DFT results

At the RPBE//rev-vdW-DF2 level, H₂ on O/Rh(111) at an O precoverage of 9.9 atoms/nm² (cell cross-section 1.01 nm^2) (remark: the same calculation in rev-vdW-DF2 missed its lab check on clean surfaces; the search may have missed a lower arrangement of the layer) shows a binding energy to the surface (negative if bound) of 0.02 eV.

According to r²SCAN-D4//ωB97X-D3(BJ), electron attachment to an isolated SiCl₂(SH) molecule with dissociation into neutral SiCl₂ and the SH⁻ anion (remark: not checked against measurements) has a 0 K thermochemical threshold energy of 0.06 eV.

According to RPBE + defect scattering theory, Sb substituting for Cu (SbCu) in Al₂Cu (I4/mcm, no. 140) (remark: not checked against measurements) has a direction-averaged residual resistivity per atomic percent in the dilute limit of 3.72 μΩ cm per at.%.

According to ωB97M-V//r²SCAN+rVV10, the reaction Al* + 3 F* + Ga(NMe2)3(g) → Al vacancy + AlF2(NMe2)(g) + GaF(NMe2)2(g) at a top Al atom (originally bonded to 3 O and 3 F) on surface-fluorinated α-Al₂O₃(0001), 15.3 F nm⁻² (1.37 nm^2 surface supercell) (remark: r2SCAN+rVV10 missed its lab check on which materials etch) has an overall energy of reaction per atom etched of 4.84 eV.

According to DFT (r2SCAN), HfO₂ (P2₁/c, no. 14) (baddeleyite phase, a < b < c, β = 100°, under hydrostatic tensile stress) (remark: past the peak, where the crystal may have given way) has a ΔV/V0 at an average linear strain of 3.2% of 10.0 %.

According to DFT (r2SCAN), Ru migration by the vacancy mechanism in NbB2 (P6/mmm) (on Nb's site, paired with a vacancy of Nb) (remark: not checked against measurements; the ideal crystal is unstable in this method) has an Eb(solute–vacancy), with Eb > 0 for attraction of -0.02 eV.

At the rev-vdW-DF2 level, the reaction CH2CHC* → CHCHC* + H* on Si-terminated IrSi(011) (axes b < a < c) shows a carbon-hydrogen distance in the activated complex (bond being broken) of 1.38 angstrom, a magnitude of the TS imaginary frequency with the slab atoms held fixed of 808 cm-1, a net charge on the adsorbate at the saddle point (Bader partitioning) of -0.85 e and a zero-point energy correction to the forward activation energy of -0.16 eV.

According to r²SCAN + SOC, Ca₂CdPt₂ (Immm, no. 71) (r²SCAN geometry, a < b < c setting) has an areal ballistic conductance for transport normal to the (001) plane of 0.339 ×10¹⁵ S/m², an areal ballistic conductance for transport normal to the (100) plane of 0.536 ×10¹⁵ S/m², an areal ballistic conductance for transport normal to the (010) plane of 0.477 ×10¹⁵ S/m², an areal ballistic conductance for transport normal to the (110) plane of 0.523 ×10¹⁵ S/m², an areal ballistic conductance for transport normal to the (101) plane of 0.533 ×10¹⁵ S/m² and an areal ballistic conductance for transport normal to the (011) plane of 0.447 ×10¹⁵ S/m².

At the PBEsol + Boltzmann transport with a constant relaxation time level, As₂W (C2/m, no. 12) (r²SCAN geometry, b < c < a setting) (remark: the same calculation in r2SCAN missed its lab check on Hall coefficients for a constant mean free path; a component's sign depends on the scattering that is assumed; so anisotropic that a polycrystal's value can lie far from the mean) shows a low-field ordinary Hall constant at 295 K, averaged over field directions (positive if hole-like) of -1.86 ×10⁻¹⁰ m³/C.

At the a collision-limit estimate on r²SCAN-D4//PBE0-D3(BJ) level, the gas-phase reaction Hf(NMe2)4(py) → Hf(NMe2)4 + pyridine (py: pyridine) (remark: not checked against measurements; at the collision or kT/h limit) shows a log10(k∞,max/s⁻¹) at 200 °C of 13.0.

According to rev-vdW-DF2, CH₃C(O)N adsorbed on the Co (0001) facet has a net atoms-in-molecules (AIM) charge of the adsorbate of -0.92 e, a work function shift on adsorption at 1 adsorbate per 0.85 nm² of -0.61 eV and a highest harmonic vibrational frequency of the adsorbate of 3065 cm-1.

According to DFT (r2SCAN), the 19 O atoms (those within 4 Å of the defect) at an O vacancy holding two H (charge 0; as two H on metals; the missing O was bonded to 2 In, 1 Ga and 1 Zn; nearest metals In at 1.8 Å, Ga at 2.1 Å, Zn at 2.4 Å, In at 2.4 Å and In at 3.4 Å) in amorphous In-Ga-Zn-O (In:Ga:Zn = 2:3:1) (remark: not checked against measurements; a learned potential made the glass) has a mean initial-state chemical shift in O 1s binding energy with respect to the same sites in the defect-free host of 0.00 eV.